Nb3GaC in Cmcm, No. 63 by linear response in r²SCAN → λ_ep 0.51